Simulation summary

[mBEEF] (001)-oriented rock-salt YS surface (Fm-3m, #225), 16.4 Å film: electronic DOS in a window of about ±0.2 eV centered on the Fermi energy = 0.396 states/eV per atom
[DFT-HSE06] (010)-oriented orthorhombic calcium nickel phosphide CaNi2P4 surface (Fddd, #70), 6.9 Å film: electronic DOS in a window of about ±0.2 eV centered on the Fermi energy = 0.317 states/eV per atom
[DFT-HSE06] (110)-oriented monoclinic intermetallic NiAuSn3 surface (P2_1/c, #14), 9.2 Å film: electronic DOS in a window of about ±0.2 eV centered on the Fermi energy = 0.272 states/eV per atom
[PBEsol+SOC] Mn3Ir (Pm-3m): electronic DOS in a window of about ±0.2 eV centered on the Fermi energy = 1.417 states/eV per atom, maximum local spin moment = 0.378 μB, maximum magnitude of the site-projected orbital moment = 0.011 μB; vs experimental value: Mn3Ir (phase not stated): ordered moment = 2.6 μB (for Mn)